[r2SCAN+rVV10] Ta7BiP (tantalum bismuth phosphide) in Pmmm, #47: cell volume per atom = 17.6 Å³/atom
[PBEsol] Sc2WCoOs4B2 in P4/mbm, #127: cell volume per atom = 12.9 Å³/atom
[r²SCAN] NaSrNbVO6 in I4122: cell volume per atom = 11.8 Å³/atom
[r2SCAN+rVV10] MgNiFeSnSe4 in Pmm2, #25: cell volume per atom = 21.6 Å³/atom
[r²SCAN] PdRuMoO6 (palladium ruthenium molybdenum oxide) in P-1, #2: cell volume per atom = 11.2 Å³/atom
[r2SCAN+rVV10] MgScAlS4 in Pnma, no spin: cell volume per atom = 20.5 Å³/atom
[r2SCAN+U] BeMnO2 in Pca21: cell volume per atom = 9.5 Å³/atom
[r²SCAN] BaZnO in P4/nmm, no spin: cell volume per atom = 19.3 Å³/atom
[r2SCAN+U+rVV10] Ga2TiO4Se in Pbcm, #57: cell volume per atom = 13.4 Å³/atom
[r²SCAN] BaCaAuAs2 (barium calcium gold arsenide) in C2/m, #12, without spin polarization: cell volume per atom = 26.7 Å³/atom
[r²SCAN] MgVO2 (magnesium vanadium oxide) in Fd-3m, #227: cell volume per atom = 9.6 Å³/atom
[r²SCAN] Mg-Ta-Mn compound MgTa2Mn in Fm-3m, #225, without spin polarization: cell volume per atom = 15.8 Å³/atom